{"formula": "an extra Mg atom in amorphous SnO2", "case": "charge +2, Fermi level at mid-gap, mean over cells' lowest sites", "xc": "DD-PBE0 on r²SCAN geometries", "remark": "not checked against measurements; a learned potential made the glass", "incorporation energy relative to an isolated Mg atom [eV]": -8.46}
{"formula": "interstitial Ni in amorphous Zn2SiO4", "case": "charge state +1, EF at midgap, averaged over the lowest-energy site of each cell", "xc": "HSE06 on r²SCAN geometries", "remark": "not checked against measurements; a learned potential made the glass", "incorporation energy relative to an isolated Ni atom [eV]": -3.61}
{"formula": "GeSe2 in non-crystalline form", "case": "one Ne atom, lowest-energy interstitial site of one cell, centre 3.33 Å from the nearest pristine host atom, shortest contact with the host Ne···Se 3.34 Å", "xc": "r²SCAN on r²SCAN+rVV10 geometries", "remark": "not checked against measurements; a learned potential made the glass", "incorporation energy E_inc (free-gas reference, negative means bound) [eV]": -0.04}
{"formula": "NiSi2", "sg": "Fm-3m", "case": "Be incorporated on the Si sublattice, Δμi ≤ 0 and vacancy E_f ≥ 0 as the only bounds on the rich limits, no limits from other compounds", "xc": "r²SCAN", "remark": "not checked against measurements", "heat of solution of bulk beryllium at the Ni-rich limit [eV]": -0.95, "heat of solution of bulk beryllium at the Si-rich limit [eV]": -0.78}
{"formula": "extra Sn atom in organosilicate glass (SiCOH) with one methyl group to each Si", "case": "charge state +1, EF at midgap, averaged over the lowest-energy site of each cell", "xc": "HSE06 on r²SCAN geometries", "remark": "not checked against measurements; the glass is a bond-switching model", "incorporation energy relative to an isolated Sn atom [eV]": -0.30}
{"formula": "MoN", "sg": "Pnma", "case": "Cd incorporated on the N sublattice, Δμi ≤ 0 and vacancy E_f ≥ 0 as the only bounds on the rich limits, no limits from other compounds", "xc": "PBEsol on r²SCAN geometries", "remark": "not checked against measurements; the perfect host can distort, which makes this less sure", "heat of solution of bulk cadmium at the Mo-rich limit [eV]": 7.35, "heat of solution of bulk cadmium at the N-rich limit [eV]": 8.42}
{"formula": "interstitial Ru in amorphous CaMgSi2O6", "case": "charge state +3, EF at midgap, averaged over the lowest-energy site of each cell", "xc": "PBEsol on r²SCAN geometries", "remark": "not checked against measurements; a learned potential made the glass", "incorporation energy with respect to bulk Ru [eV]": 4.44, "incorporation energy relative to an isolated Ru atom [eV]": -3.32}
{"formula": "ZrN", "sg": "Fm-3m", "case": "Os on N's site, rich limits set by the pure elements or spontaneous vacancies, ignoring other compounds", "xc": "r²SCAN", "remark": "not checked against measurements", "heat of solution of bulk osmium at the Zr-rich limit [eV]": 4.52, "heat of solution of bulk osmium at the N-rich limit [eV]": 6.74}
{"formula": "TiSi2O6 in non-crystalline form", "case": "one triplet O2 molecule, most stable location in one simulation box, center-to-nearest-atom distance in undisturbed glass: 3.11 Å, shortest O···O contact: 3.11 Å", "xc": "r²SCAN+rVV10", "remark": "not checked against measurements; a learned potential made the glass; the search can miss sites where the gas takes an electron or reacts", "incorporation energy E_inc (free-gas reference, negative means bound) [eV]": -0.34, "zero-point energy (ZPE) contribution to the energy of solution [eV]": 0.02}
{"formula": "TaB2", "sg": "P6/mmm", "case": "interstitial Be", "xc": "PBEsol on r²SCAN geometries", "remark": "not checked against measurements; it pushes an atom of B off its site", "heat of solution of Be from bulk beryllium [eV]": 4.98}
{"formula": "Al3Sc", "sg": "Pm-3m", "case": "Ca incorporated on the Al sublattice", "xc": "RPBE on r²SCAN geometries", "remark": "not checked against measurements", "dissolution energy of Ca with elemental bulk Ca and Al as reference states [eV]": 1.96}
{"formula": "MoP", "sg": "P-6m2", "case": "interstitial O, most stable site, O next to 3 Mo and 6 P, O taken from H2O with release of H2", "xc": "RPBE on rescaled r²SCAN geometries", "remark": "not checked against measurements", "solution energy without ZPE correction [eV]": 3.14, "ΔE_sol (with r2SCAN ZPE correction) [eV]": 2.94}
{"formula": "TiSi", "sg": "Pnma", "case": "Ga on Ti's site, rich limits set by the pure elements or spontaneous vacancies, ignoring other compounds", "xc": "optB86b-vdW on r²SCAN geometries", "remark": "not checked against measurements", "heat of solution of bulk gallium at the Ti-rich limit [eV]": 3.59, "heat of solution of bulk gallium at the Si-rich limit [eV]": 2.04}
{"formula": "RuSi", "sg": "Pm-3m", "case": "Mo on Si's site, rich limits set by the pure elements or spontaneous vacancies, ignoring other compounds", "xc": "RPBE on r²SCAN geometries", "remark": "not checked against measurements", "heat of solution of bulk molybdenum at the Ru-rich limit [eV]": 2.04, "heat of solution of bulk molybdenum at the Si-rich limit [eV]": 2.51}
{"formula": "NbB2", "sg": "P6/mmm", "case": "Mg incorporated on the Nb sublattice", "xc": "optB86b-vdW on r²SCAN geometries", "remark": "not checked against measurements", "dissolution energy of Mg with elemental bulk Mg and Nb as reference states [eV]": 0.92}
{"formula": "interstitial Ir in amorphous Zn2SiO4", "case": "charge state +3, EF at midgap, averaged over the lowest-energy site of each cell", "xc": "PBEsol on r²SCAN geometries", "remark": "not checked against measurements; a learned potential made the glass", "incorporation energy with respect to bulk Ir [eV]": 2.60, "incorporation energy relative to an isolated Ir atom [eV]": -5.78}
{"formula": "AuAl2", "sg": "Fm-3m", "case": "Ti on Au's site", "xc": "optB86b-vdW on r²SCAN geometries", "remark": "not checked against measurements", "dissolution energy of Ti with elemental bulk Ti and Au as reference states [eV]": 3.39}
{"formula": "GeO2 in non-crystalline form", "case": "one HF molecule, lowest-energy interstitial site of one cell, centre 2.44 Å from the nearest pristine host atom, shortest contact with the host H···O 1.61 Å", "xc": "r²SCAN on r²SCAN+rVV10 geometries", "remark": "not checked against measurements; a learned potential made the glass", "incorporation energy E_inc (free-gas reference, negative means bound) [eV]": -0.50}
{"formula": "W", "sg": "Pm-3n", "case": "interstitial P, ground-state configuration, P adjacent to 5 W, P2 gas as the P reservoir", "xc": "r²SCAN", "remark": "not checked against measurements", "solution energy without ZPE correction [eV]": 3.01, "solution energy E_sol including zero-point energy [eV]": 3.08}
{"formula": "NbC", "sg": "Fm-3m", "case": "Rh incorporated on the C sublattice", "xc": "r²SCAN", "remark": "not checked against measurements", "solution energy of Rh relative to bulk Rh and diamond [eV]": 3.33}
{"formula": "an extra In atom in amorphous CaMgSi2O6", "case": "charge +2, Fermi level at mid-gap, mean over cells' lowest sites", "xc": "PBEsol on r²SCAN geometries", "remark": "not checked against measurements; a learned potential made the glass", "incorporation energy with respect to bulk In [eV]": 1.44, "incorporation energy relative to an isolated In atom [eV]": -1.29}
{"formula": "interstitial Ir in amorphous ZrSiO4", "case": "charge state +1, EF at midgap, averaged over the lowest-energy site of each cell", "xc": "DD-PBE0 on r²SCAN geometries", "remark": "not checked against measurements; a learned potential made the glass", "incorporation energy relative to an isolated Ir atom [eV]": -3.95}
{"formula": "interstitial In in amorphous La2Si2O7", "case": "charge state +1, EF at midgap, averaged over the lowest-energy site of each cell", "xc": "r²SCAN", "remark": "not checked against measurements; a learned potential made the glass", "incorporation energy with respect to bulk In [eV]": 0.47, "incorporation energy relative to an isolated In atom [eV]": -1.92}
{"formula": "an extra Sn atom in amorphous Ru72B28", "case": "relaxed from the largest voids, mean over sites", "xc": "r²SCAN", "remark": "not checked against measurements; a learned potential made the glass", "incorporation energy with respect to bulk Sn [eV]": 0.81}
{"formula": "Ni2Al3", "sg": "P-3m1", "case": "Zn on Al's site, the lowest of the inequivalent sites", "xc": "optB86b-vdW on r²SCAN geometries", "remark": "not checked against measurements", "dissolution energy of Zn with elemental bulk Zn and Al as reference states [eV]": 0.78}
{"formula": "Mo3Si", "sg": "Pm-3n", "case": "Os incorporated on the Mo sublattice", "xc": "r²SCAN", "remark": "not checked against measurements", "dissolution energy of Os with elemental bulk Os and Mo as reference states [eV]": 0.88}
{"formula": "V2AlC", "sg": "P63/mmc", "case": "interstitial Cl, ground-state configuration, Cl adjacent to 3 Al and 2 V, for HCl reacting to give dissolved Cl and free H2", "xc": "RPBE on rescaled r²SCAN geometries", "remark": "not checked against measurements", "solution energy without ZPE correction [eV]": 4.34, "ΔE_sol (with r2SCAN ZPE correction) [eV]": 4.35}
{"formula": "interstitial Pt in organosilicate glass (SiCOH) with CH2 making up a quarter of the inter-silicon bridges", "case": "charge state +1, EF at midgap, averaged over the lowest-energy site of each cell", "xc": "DD-PBE0 on r²SCAN geometries", "remark": "not checked against measurements; the glass is a bond-switching model", "incorporation energy relative to an isolated Pt atom [eV]": -0.59}
{"formula": "Ta2N", "sg": "P-31m", "case": "interstitial Sb", "xc": "RPBE on r²SCAN geometries", "remark": "not checked against measurements", "heat of solution of Sb from bulk antimony [eV]": 8.80}
{"formula": "Ti2AlN", "sg": "P63/mmc", "case": "Be incorporated on the Ti sublattice", "xc": "PBEsol on r²SCAN geometries", "remark": "not checked against measurements", "dissolution energy of Be with elemental bulk Be and Ti as reference states [eV]": 2.69}
{"formula": "CoSi2", "sg": "Fm-3m", "case": "hydrogen trapped by the silicon vacancy, H coordinated by 1 Si and 2 Co, vacancy formation energy included, H referenced to H2 gas and removed Si to elemental Si", "xc": "r²SCAN+rVV10 on rescaled r²SCAN geometries", "remark": "not checked against measurements", "solution energy without ZPE correction [eV]": 2.39, "ΔE_sol (with r2SCAN ZPE correction) [eV]": 2.42}
{"formula": "interstitial Na in amorphous Ta39Al14N47", "case": "largest-void insertion with ionic relaxation, mean of the per-site values", "xc": "r²SCAN", "remark": "not checked against measurements; a learned potential made the glass", "incorporation energy with respect to bulk Na [eV]": 0.93}